Computed values

Calculations on an interface-adjacent As vacancy in the Al$_{2}$O$_{3}$/In$_{0.5}$Ga$_{0.5}$As(001) heterostructure with a cation-terminated In$_{0.5}$Ga$_{0.5}$As surface (distance into In$_{0.5}$Ga$_{0.5}$As from interface 1: 2.0 Å (upper cation-terminated (001) face of In$_{0.5}$Ga$_{0.5}$As, Al$_{2}$O$_{3}$ overlayer)) with TASK (remark: one site in one model; shallow levels aren't counted; includes a wider rearrangement of the stack) yield an equilibrium charge state with E$_{F}$ = E$_{VBM}$ of In$_{0.5}$Ga$_{0.5}$As of 1 e and an equilibrium charge state with E$_{F}$ at the conduction band edge of In$_{0.5}$Ga$_{0.5}$As of -1 e.